Calculated properties

Within DFT (PBE), ordered Cd0.25Zn0.75O in Pm (remark: doubtful: it includes the strain energy of another functional's geometry) is found to have a formation energy of -1.28 eV per atom.

Within MACE-MPA-0 (machine-learned potential), La4O2S2Se3 in Amm2 is found to have a formation energy of -2.24 eV per atom.